Calculated properties

PBE0-D3(BJ)//ωB97X-D3(BJ) predicts that the gas-phase dissociative electron attachment e⁻ + CrOCl → CrCl + O⁻ (remark: not checked against measurements) has an E<sub>th</sub> (thermochemical, 0 K) of 3.25 eV. ωB97M-V//ωB97X-D3(BJ) gives gaseous RuI2(CO)2⁺ (cation of: dicarbonyldiiodoruthenium) a GS spin multiplicity of 2. transition-state theory on r2SCAN+rVV10 predicts that the reaction Si-H + H2O → Si-OH + H2 of one molecule with one Si-H bond in hydrogenated silicon nitride glass (SiN:H, H atomic fraction 20%) represented by Si<sub>44</sub>N<sub>62</sub>H<sub>26</sub> (single 1.48 Å bond chosen as typical, d(Si–H) = 1.48 Å and d(Si–N) = 1.73, 1.74, 1.81 Å at the attacked Si, leaving H coordinated to 1 Si) (remark: not checked against measurements; the glass is a bond-switching model; may be several orders of magnitude too high; no tunnelling or back reaction) has a lg k at 25 °C (rate constant k in s⁻¹, reactant molecule already beside the bond) of -25.7 and a log10 of the reaction rate per bond in s⁻¹ at 25 °C, in equilibrium with the gas at 1 bar of -25.7. PBEsol + defect scattering theory predicts that Cl on Si's site in Zr2Si [I4/mcm] (remark: not checked against measurements) has a Δρ<sub>0</sub>,avg/c in the dilute limit of 10.4 μΩ cm per at.%. CCSD(T)//ωB97X-D3(BJ) gives the gas-phase dissociation WO(OMe)2 → W(OMe)2 + O (remark: not checked against measurements; a ground state's spin is unsure) a bond dissociation energy (BDE) at 0 K of 7.47 eV. r²SCAN predicts that an In atom (bonded to 5 O; to 4 O without the defect; 3.87 Å from the defect) at interstitial H (charge -1; as a hydroxyl; nearest metals Zn at 2.5 Å, In at 2.5 Å, In at 2.6 Å, Zn at 2.6 Å and In at 3.6 Å) in low-density amorphous InGaZnO<sub>4</sub> (5.24 g/cm³) (remark: such values missed their lab check, which had only other elements; a learned potential made the glass; metals trap two of the electrons, and in HSE06 such forms are almost never as stable as charge +1; includes a lasting rearrangement of the glass) has a C_Q(¹¹⁵In) of -176 MHz and a quadrupole asymmetry parameter η of 0.84. rev-vdW-DF2 predicts that CH<sub>3</sub>CH<sub>2</sub>CHCH<sub>2</sub>_ads on iridium (111) (remark: this method missed its lab check on binding energies) has a Gibbs free energy change on adsorption (harmonic) at 200 °C and 10 Pa of -0.07 eV, a Gibbs free energy change on adsorption (harmonic) at 300 °C and 10 Pa of 0.20 eV and a Gibbs free energy change on adsorption (harmonic) at 400 °C and 10 Pa of 0.47 eV. r²SCAN gives Zr segregated at the Σ7 (21-30)[0001] symmetric tilt grain boundary in hcp Ru (on a Ru site at a distance of 1.1 Å from the grain boundary plane, 1 solute atom per 0.61 nm² of boundary) (remark: this method missed its lab check) an energy of the segregated solute minus that of the solute on a substitutional site in bulk Ru of -1.10 eV. LC-ωPBE-D3(BJ)/SMD//B3LYP-D4 predicts that the cleavage of the silicon–bromine bond by aqueous F⁻ on a halogen-etched silicon surface modeled as a Si(SiH<sub>3</sub>)<sub>3</sub>–Br cluster (3 extra explicit H2O, [etchant] = 1 M, associative pathway) (remark: this method missed its lab check) has a relative Gibbs energy of the pre-reactive complex (25 °C, separated reactants as zero) of 55.0 kJ mol⁻¹, a free energy of the adduct intermediate relative to the isolated reactants at 25 °C of -25.0 kJ mol⁻¹ and a G(product complex) − G(separated reactants) at 25 °C of -30.3 kJ mol⁻¹. RPBE predicts that the homoepitaxial Al adatom on fcc Al(111) (ideal unreconstructed surface, larger cell, N<sub>sites</sub> = 150) (remark: not checked against measurements) has a formation energy with respect to the bulk of 0.77 eV. rev-vdW-DF2 gives the elementary step NH<sub>3</sub>* → NH<sub>2</sub>* + H* at the Al/Sc-terminated (111) surface of Al<sub>3</sub>Sc (remark: not checked against measurements) a reaction energy at infinite separation of the adsorbed species of -0.44 eV. B2GP-PLYP-D3(BJ)//ωB97X-D3(BJ) gives gaseous SnMe3(SiH3) (name: trimethyl(silyl)tin) (remark: not checked against measurements) a vertical IP of 9.13 eV and an adiabatic ionization energy of 8.26 eV. HSE06 gives an Al atom (bonded to 4 O at 1.76 to 1.81 Å; 3.1 Å from the defect's centre; 1.2 Å into the amorphous Al2O3 from the interface) at an O vacancy (charge 0; 2.0 Å into the amorphous Al2O3 from the interface) in a stack of a-Al<sub>2</sub>O<sub>3</sub>/a-InGaZnO<sub>4</sub> stack (remark: one small model of the interface; includes a wider rearrangement of the stack) an IAO atomic charge of aluminum in the electronic ground state of 1.34 e. scalar-relativistic CCSD(T) predicts that a single gas-phase pair of neutral Rh and Hf atoms (lowest-energy state found, with respect to the isolated atoms) (remark: not checked against measurements; lacks spin-orbit coupling, which matters here) has an interaction potential at an internuclear distance of 2 Å of -5.193 eV. scalar-relativistic r2SCAN gives a single gas-phase pair of neutral Ag and Pt atoms (most stable electronic state found) an E(next) − E(lowest) for the electron configurations found at R = 1.1 Å of 0.21 eV, an E(next) − E(lowest) for the electron configurations found at R = 1.2 Å of 0.02 eV, an E(next) − E(lowest) for the electron configurations found at R = 1.3 Å of 0.21 eV, an E(next) − E(lowest) for the electron configurations found at R = 1.4 Å of 0.46 eV, an E(next) − E(lowest) for the electron configurations found at R = 1.5 Å of 0.58 eV and an E(next) − E(lowest) for the electron configurations found at R = 1.6 Å of 0.55 eV. r²SCAN predicts that the fcc/C40 interface with Rh(111) ∥ VSi<sub>2</sub>(0001) (bottom-up, matched 3:1 in-plane cells, ≤ 1.4% lattice strain, aligned close-packed directions) (remark: an idealized interface) has an interlayer distance, lower Rh to upper VSi<sub>2</sub> of 2.05 Å, a shortest Rh-Si distance between the lower Rh and the upper VSi<sub>2</sub> of 2.31 Å and a shortest Rh-V distance between the lower Rh and the upper VSi<sub>2</sub> of 2.55 Å.